Task: estimate the r2SCAN result for neutral V(F) (site 1 of 3) in triclinic RhRb3F6 [P-1] (30-site supercell, all Δμ = 0 relative to the elemental phases).
Answer: defect formation energy 4.39 eV

Task: estimate the HSE06 result for neutral Ga(Pd) (4-fold site) in tetragonal Ga4Pd3PtCa2 [P-4m2] (30-site supercell, all Δμ = 0 relative to the elemental phases) (remark: doubtful: it includes the strain energy of another functional's geometry).
Answer: defect formation energy 1.40 eV

Q: What does r2SCAN give for a neutral In vacancy in In2Au4SbBi [I4/mmm] (32-atom cell, from the pure elements)?
A: The defect formation energy is 1.23 eV.

Q: What does HSE06 give for neutral V(Cu) (next to 4 Ag and 8 Cu) in tetragonal Cu3Ag2 [P42/m] (Ag-rich environment, 30 atoms per supercell) (remark: doubtful: it includes the strain energy of another functional's geometry)?
A: The defect formation energy is 0.94 eV.

Task: estimate the PBEsol result for a neutral Sc vacancy (11-fold site) in Sc5Ga2Si [Fmmm] (32-atom cell, from the pure elements) (remark: doubtful: it relaxed to a cell whose proportions differ from the given one's by over 8%).
Answer: defect formation energy 2.12 eV

Task: estimate the HSE06 result for a neutral C interstitial in ZrPtIn5 [P4/mmm] (28-atom cell, from the pure elements) (remark: doubtful: it includes the strain energy of another functional's geometry).
Answer: defect formation energy 2.93 eV

Task: estimate the MACE-MPA-0 (machine-learned potential) result for neutral H(i) in monoclinic Al8Ni4Ca [C2/m] (26-site supercell, all Δμ = 0 relative to the elemental phases).
Answer: defect formation energy 0.18 eV

Q: What does PBEsol give for neutral Hf(i) in triclinic Mo2Hf2C3 [P-1] (35-site supercell, all Δμ = 0 relative to the elemental phases)?
A: The defect formation energy is 6.81 eV.

Q: What does LDA give for neutral V(Cd) (site 2 of 3) in rhombohedral CdS [R3m] (S-rich environment, 24 atoms per supercell) (remark: doubtful: it includes the strain energy of another functional's geometry)?
A: The defect formation energy is 2.95 eV.

Q: What does PBEsol give for neutral O(i) in trigonal Ti2NaCl6 [P-31m] (27-site supercell, all Δμ = 0 relative to the elemental phases) (remark: doubtful)?
A: The defect formation energy is -2.93 eV.

Q: What does SG4 give for a neutral H interstitial in SrCa3Zn8 [P3m1] (36-atom cell, from the pure elements) (remark: doubtful: it includes the strain energy of another functional's geometry)?
A: The defect formation energy is -0.05 eV.

Q: What does PBEsol give for neutral V(O) (4-fold site) in orthorhombic AgRuO3 [Pmmm] (30-site supercell, all Δμ = 0 relative to the elemental phases)?
A: The defect formation energy is 2.47 eV.

Task: estimate the r2SCAN result for neutral S(C) (next to 6 Zr) in trigonal ZrHfCS [P-3m1] (32-site supercell, all Δμ = 0 relative to the elemental phases).
Answer: defect formation energy 0.36 eV

Q: What does PBEsol give for neutral V(Pd) (5-fold site) in tetragonal RhPd3Y2Ge4 [P-4m2] (40-site supercell, all Δμ = 0 relative to the elemental phases)?
A: The defect formation energy is 1.54 eV.

Task: estimate the PBEsol result for neutral Cu(Al) (14-fold site) in orthorhombic Al3CuRh4 [Pmmm] (32-site supercell, all Δμ = 0 relative to the elemental phases).
Answer: defect formation energy 2.44 eV

Task: estimate the r2SCAN result for neutral V(Pt) in monoclinic SnPtSc2 [P21/m] (32-site supercell, all Δμ = 0 relative to the elemental phases).
Answer: defect formation energy 3.49 eV

Q: What does r2SCAN give for neutral V(Sb) (site 1 of 3) in triclinic Al3GaIn2Sb6 [P1] (36-site supercell, all Δμ = 0 relative to the elemental phases) (remark: doubtful)?
A: The defect formation energy is 3.07 eV.

Q: What does TPSS give for neutral O(i) in orthorhombic BiSbSe3 [Pmn21] (40-site supercell, all Δμ = 0 relative to the elemental phases) (remark: doubtful: it includes the strain energy of another functional's geometry)?
A: The defect formation energy is -0.56 eV.

Q: What does MACE-MPA-0 (machine-learned potential) give for a neutral Fe vacancy (next to 7 Al and 5 Fe) in Fe3Al4 [C2/m] (42-atom cell, Al-rich)?
A: The defect formation energy is 0.63 eV.

Q: What does r2SCAN give for a neutral Sb-on-Pd antisite in LaPdNiSb2 [P4/nmm] (30-atom cell, from the pure elements)?
A: The defect formation energy is 2.59 eV.

Task: estimate the MACE-MPA-0 (machine-learned potential) result for neutral V(Sc) in tetragonal Pt9Sc2Y [P4/mmm] (24-site supercell, all Δμ = 0 relative to the elemental phases).
Answer: defect formation energy 5.05 eV

Q: What does r2SCAN give for neutral V(Mg) (site 3 of 3) in tetragonal Sn3GaMg4Ba2 [P-4m2] (30-site supercell, all Δμ = 0 relative to the elemental phases) (remark: doubtful: the cell's symmetry or starting geometry may have kept it from a lower structure)?
A: The defect formation energy is 1.04 eV.

Task: estimate the PBEsol result for neutral Mg(i) in triclinic Pb5Mg2Se7 [P-1] (28-site supercell, all Δμ = 0 relative to the elemental phases).
Answer: defect formation energy 1.02 eV

Q: What does vdW-DF3-opt1 give for neutral Sb(i) in trigonal InBi2Sb3Te9 [P3m1] (45-site supercell, all Δμ = 0 relative to the elemental phases) (remark: doubtful: it includes the strain energy of another functional's geometry)?
A: The defect formation energy is 0.97 eV.

Q: What does r2SCAN give for neutral Zn(Al) in rhombohedral Al3CrZn2O8 [R-3m] (28-site supercell, all Δμ = 0 relative to the elemental phases) (remark: doubtful)?
A: The defect formation energy is 5.44 eV.

Q: What does PET-OMat-S (machine-learned potential) give for neutral Ni(P) in orthorhombic NiHfP [Pnma] (24-site supercell, all Δμ = 0 relative to the elemental phases)?
A: The defect formation energy is 1.79 eV.

Task: estimate the rev-vdW-DF2 result for neutral V(Cd) (site 1 of 2) in triclinic SnCdSe2 [P-1] (24-site supercell, all Δμ = 0 relative to the elemental phases) (remark: doubtful: it includes the strain energy of another functional's geometry).
Answer: defect formation energy 1.15 eV

Q: What does r2SCAN give for a neutral Cu-on-Zn antisite (10-fold site) in Cu4Zn8Sn [C2/m] (26-atom cell, from the pure elements)?
A: The defect formation energy is -0.02 eV.

Q: What does vdW-DF-C09 give for neutral V(Ga) (site 2 of 5) in monoclinic Ga5InP6 [Pm] (24-site supercell, all Δμ = 0 relative to the elemental phases) (remark: doubtful: it includes the strain energy of another functional's geometry)?
A: The defect formation energy is 4.09 eV.

Task: estimate the r2SCAN+rVV10 result for neutral Mg(Ga) (site 1 of 2) in tetragonal Ga6ZrMg [P4/mmm] (32-site supercell, all Δμ = 0 relative to the elemental phases).
Answer: defect formation energy 0.01 eV

Task: estimate the r2SCAN result for neutral V(Pt) in tetragonal AuPt [P4/nmm] (Pt-rich environment, 36 atoms per supercell).
Answer: defect formation energy 0.88 eV

Q: What does HSE06 give for neutral V(In) (site 2 of 2) in tetragonal Ga3In5Te8 [I4/mmm] (32-site supercell, all Δμ = 0 relative to the elemental phases) (remark: doubtful: it includes the strain energy of another functional's geometry)?
A: The defect formation energy is 0.66 eV.